Simulation summary

Calculations on amorphous Zn76Mg24 oxide with r2SCAN+rVV10 (remark: a learned potential made the glass) yield a volumetric mass density of 4.883 g/cc, an E-modulus of 92.5 GPa, an average cation CN of 4.11, an avg. bond length of 1.983 Å and a formation energy relative to the pure elements of -1.82 eV atom⁻¹.
With r2SCAN+rVV10, we obtain for amorphous Ti–Al–O (29.1 at.% Ti, 5.1 at.% Al and 65.8 at.% O) (remark: a learned potential made the glass) a volumetric mass density of 3.848 g/cc, an E-modulus of 137 GPa, an average cation CN of 5.60, an avg. bond length of 1.930 Å and a formation energy relative to the pure elements of -3.28 eV atom⁻¹.